Computed values

| compound | space group | method | remark | E_form [eV atom⁻¹] |
|---|---|---|---|---|
| trigonal ZnMg5STe5 | P3m1 | HSE06 | - | -1.02 |
| MgHfZn | P4/nmm | r²SCAN+rVV10 | - | -0.11 |
| Ti3Ga2 | P4/mbm | LDA | - | -0.45 |
| Cr8Ni | I4/mmm | GAM | doubtful: it includes the strain energy of another functional's geometry | 0.28 |
| monoclinic Zr2STe3 | Pm | HSE06 | doubtful: it includes the strain energy of another functional's geometry | -1.22 |
| LaY2RhPd2In3 | Amm2 | MACE-MPA-0 (machine-learned potential) | - | -0.81 |
| tetragonal Ca2HFBr2 | P-4m2 | r²SCAN | - | -2.47 |
| tetragonal ZrBa2O2Se2 | I4/mmm | PBEsol | - | -2.56 |
| tetragonal InRh2Nb2 | I4/mmm | r²SCAN | - | -0.41 |
| cubic GaZnIr2 | Fm-3m | PET-MAD-S 1.6 (machine-learned potential) | - | -0.39 |
| rhombohedral AlScAg2O4 | R-3m | MS-B86bl | doubtful: it includes the strain energy of another functional's geometry | -1.97 |
| Ti3CrB4 | R-3m | PBEsol | - | -0.34 |
| NbPd2Al | P63/mmc | PBEsol | - | -0.49 |
| tetragonal K2Mg2SbBi | P4mm | HSE06 | - | -0.63 |
| tetragonal IrFe6Hf | P4/mmm | OFR2 | doubtful: it includes the strain energy of another functional's geometry | -0.06 |
| tetragonal ReRb2CsO4 | I-4 | r²SCAN-L | - | -1.76 |